Calculations on P in place of Si at the interface of NiSi2(110) on Si(110) (1.59×10¹⁴ per cm²) with hybrid DFT (HSE06) (remark: a nearly equal site gives another shift; an idealized interface; the same calculation in r2SCAN failed its lab check) yield a total energy with the impurity replacing Si in the interior of Si minus that with it at the main interface site of 0.61 eV, a relative energy (Si site in the 3rd Si atomic layer vs. main interface site) of 0.30 eV, an E_rel (substitutional, Si atomic layer 2, main interface site = 0) of 0.00 eV, an E(Si site, 1st atomic layer of Si) − E(main interface site) of 0.08 eV and an energy for Si-site substitution in the NiSi2 interior with respect to the main interfacial site of 0.79 eV.

Calculations on the tetragonal Sn (100)/aragonite-type LaBO3 (011) interface with r2SCAN+rVV10 yield a minimum interfacial distance of 2.27 Å and a dipole potential step across the interface of 1.23 eV.

With r2SCAN with hybrid band edges, we obtain for amorphous Dy0.8Mg0.2O1.4 on GaN (remark: a learned potential made the glass; this method failed a lab check: barrier for electrons; 4f levels left out) a conduction-band offset ΔEc (Dy0.8Mg0.2O1.4 minus GaN) of 1.329 eV.

Calculations on the cubic PrB6 (111)/cubic Si (111) contact with r2SCAN+rVV10 with HSE06 band edges (remark: this method failed a lab check: a barrier's change between two metals on one substrate; 4f levels left out) yield an n-type Schottky barrier height of 0.49 eV and a p-type Schottky barrier height of 0.63 eV.

Calculations on the AlB2-type ThNi2 (10-11)/rhombohedral CaSnF6 (01-12) contact with r2SCAN+rVV10 with HSE06 band edges (remark: this method failed a lab check: a barrier's change between two metals on one substrate) yield an n-type Schottky barrier height of 0.63 eV and a p-type Schottky barrier height of 7.34 eV.

With HSE06 with spin–orbit coupling, we obtain for GaN/In0.125Al0.5625Ga0.3125N, pseudomorphic on GaN(0001) a band offset CBM(In0.125Al0.5625Ga0.3125N) − CBM(GaN) of 0.235 eV, a calculated band gap Eg of GaN of 3.223 eV and a calculated band gap Eg of In0.125Al0.5625Ga0.3125N of 3.778 eV.

With r2SCAN+rVV10, we obtain for the wurtz-stannite Cu2HgSiSe4 (010)/orthorhombic YF3 (101) interface a work of separation W_sep of 0.43 J/m², a minimum interfacial distance of 2.24 Å and a dipole potential step across the interface of -0.10 eV.

Calculations on Pm-3m LaMg(110) on F-43m ScAuSn(110) with r2SCAN+rVV10 with HSE06 band edges (remark: this method failed a lab check: a barrier's change between two metals on one substrate) yield an n-type Schottky barrier height of 0.26 eV and a p-type Schottky barrier height of -0.10 eV.

Calculations on the cubic TmAu (110)/tetragonal SnO (001) contact with r2SCAN+rVV10 with HSE06 band edges (remark: this method failed a lab check: a barrier's change between two metals on one substrate; 4f levels left out) yield an n-type Schottky barrier height of -0.24 eV and a p-type Schottky barrier height of 0.48 eV.

Calculations on rock-salt KH (100) grown on hexagonal WSe2 (0001) with r2SCAN+rVV10 with HSE06 band edges yield a band offset VBM(KH) − VBM(WSe2) of 0.17 eV and a band offset CBM(KH) − CBM(WSe2) of 3.26 eV.

With r2SCAN+rVV10, we obtain for the cubic CaO (100)/cubic Sc2O3 (100) interface a work of separation W_sep of 1.36 J/m², a minimum interfacial distance of 1.98 Å and a dipole potential step across the interface of -0.12 eV.

With r2SCAN+rVV10, we obtain for the rock-salt InTe (100)/tetragonal BaMoO4 (001) interface a minimum interfacial distance of 2.44 Å and a dipole potential step across the interface of 0.46 eV.

Calculations on InSe on ZrNCl with r2SCAN+rVV10 yield a binding energy per unit area of 11.45 meV Å⁻², a vertical distance between the layers of 3.461 Å and an interlayer dipole step of 0.066 eV.

With DFT (r2SCAN), we obtain for N-for-Si substitution at the rough interface of SiO2 with (001)-oriented Si (1.69×10¹⁴/cm²) (remark: another sort of site lies lower; energies inside the oxide are probably several eV too high; a lone dopant may differ; an idealized interface; this method failed its lab check) an energy of an interstitial in Si away from the interface, relative to the main interface site of 1.62 eV, a total energy with the impurity replacing Si in the interior of Si minus that with it at the main interface site of 1.80 eV, an energy for Si-site substitution in the sixth atomic plane of Si with respect to the main interfacial site of 1.71 eV, a relative energy (Si site in the 3rd Si atomic layer vs. main interface site) of 1.37 eV, an E(Si site, 1st atomic layer of Si) − E(main interface site) of 4.31 eV and an E_rel (substitutional, Si atomic layer 2, main interface site = 0) of 0.00 eV.

With hybrid DFT (HSE06), we obtain for tetragonal AgAlS2 (110) grown on tetragonal MgSiAs2 (110) (remark: not checked against measurements) a band offset VBM(AgAlS2) − VBM(MgSiAs2) of -1.21 eV and a band offset CBM(AgAlS2) − CBM(MgSiAs2) of 0.22 eV.

Calculations on P63/mmc Hf3Al3C5(0001) on R3m BaTiO3(11-20) with r2SCAN+rVV10 yield a minimum interfacial distance of 1.75 Å and a dipole potential step across the interface of 0.27 eV.

Calculations on Hf on an InAlP2 (001) substrate with r2SCAN with HSE06 band edges (remark: this method failed a lab check: a barrier's change between two contacts on one III–V crystal; this method failed a lab check: a barrier's change between two nitrides or other such compounds on Si or Ge) yield an n-type Schottky barrier height of 1.03 eV and a p-type Schottky barrier height of 1.20 eV.

Calculations on single-layer MoSSe (S side down) contacted by Td-MoTe2 with r2SCAN+rVV10 with HSE06 band edges (remark: this method failed a lab check: a barrier's change between two contacts, against spectra) yield an n-type Schottky barrier height of 0.401 eV and a p-type Schottky barrier height of 1.546 eV.

Calculations on P-4m2 CdZnTe2(001) [zincblende (100)] on F-43m GaSb(100), fit 2 with r2SCAN+rVV10 with HSE06 band edges (remark: not checked against measurements) yield a band offset VBM(CdZnTe2) − VBM(GaSb) of -0.54 eV and a band offset CBM(CdZnTe2) − CBM(GaSb) of 0.37 eV.

With DFT (r2SCAN), we obtain for Y3Si5 on a Si (110) substrate, with As segregated at the interface an interface energy of 0.77 J/m².

With r2SCAN+rVV10, we obtain for the β-Mo2N (001)/monoclinic XeF3 (11-1) interface (remark: this method failed a lab check: work of separation) a work of separation W_sep of 4.35 J/m².

With r2SCAN with HSE06 band edges, we obtain for AlCr deposited on a-Al2O3 (remark: a learned potential made the glass; doubtful) a p-type Schottky barrier height of 4.695 eV.

Calculations on crystalline HfTaN2 on amorphous ZrO2 with 7 O/nm² between them with DFT (r2SCAN) (remark: a learned potential made the glass) yield a work function of the separated electrode of 5.608 eV.

Calculations on monoclinic SrNb2O6 (010) grown on tetragonal CuAlSe2 (110) with r2SCAN+rVV10 with HSE06 band edges yield a band offset VBM(SrNb2O6) − VBM(CuAlSe2) of -2.86 eV and a band offset CBM(SrNb2O6) − CBM(CuAlSe2) of -0.66 eV.